{"formula": "CsCaPuF6", "sg": "Imma", "xc": "r2SCAN+U", "field gradient Vzz (Cs) [×10²¹ V/m²]": -6.41, "field gradient's asymmetry (Cs)": 0.81, "quadrupole coupling size (Cs) [MHz]": 0.531, "highest NQR line (Cs) [MHz]": 0.106, "field gradient Vzz (Ca) [×10²¹ V/m²]": -3.44, "field gradient's asymmetry (Ca)": 0.36}